Simulation summary

Crystal	Symmetry	Case	Theory	D_calc [g cm⁻³]	Average nearest-neighbor distance [Å]	Distance from arsenic to the closest atom in its first coordination shell [Å]	Longest As bond length in the first coordination shell [Å]	Mean transverse normal strain [%]
Ga₄AsP₃	P4̄3m	+1.2% uniaxial strain along [110]	PBE	4.279	2.403	2.453	2.463	-0.259